Simulation summary

When a free-standing (101) film of 8 cation layers cut from polar orthorhombic (Pca21) ZrO2 (polar axis c, 1×2 cell, with 3 × (OH⁻ added on the positive face and H⁺ added on the negative face) per 74 Å² cell) is calculated with r2SCAN on r2SCAN+rVV10 geometries (remark: not checked against measurements; includes the effect of the field from its faces' net charge; the bare film is only metastable), the energy change from the bare film (per pair of charges put on the faces, taking up H2O, negative if favorable) is -2.565 eV.
We ran r2SCAN on r2SCAN+rVV10 geometries on a free-standing (111) film of 5 cation layers cut from non-polar orthorhombic (Pbcn) Hf0.5Zr0.5O2 (indexed on a 4.9 × 5.7 × 5.2 Å cell, Hf and Zr in alternate planes, with 4 H2O taken up on each face per 48 Å² cell) (remark: the same calculation in r2SCAN+rVV10 missed its lab check; the bare film is only metastable) and found that its energy change from the bare film (per H2O taken up, negative if favorable) is -1.307 eV.
When a free-standing (100) film of 6 cation layers cut from cubic (Fm-3m) HfO2 (with 2 H2O taken up on each face per 25 Å² cell) is calculated with LDA on r2SCAN+rVV10 geometries (remark: the same calculation in r2SCAN+rVV10 missed its lab check; the film left that phase as it relaxed, and what it became depends on the search; the bare film was held to its symmetry), the energy change from the bare film (per H2O taken up, negative if favorable) is -2.849 eV.